Crystal  Case  Functional  Remark  d$_{min}$(In–Se) for In with CN = 4 [Å]  Longest In-Se distance for 4-coordinate In [Å]  d$_{min}$(In–Se) for In with CN = 6 [Å]  Longest In-Se distance for 6-coordinate In [Å]
an α-In2Se3-type monolayer of In2Se3  at +1% biaxial strain, relaxed from a polar start, fourfold metal below and sixfold above  r²SCAN+rVV10  not checked against measurements  2.51  2.65  2.68  2.89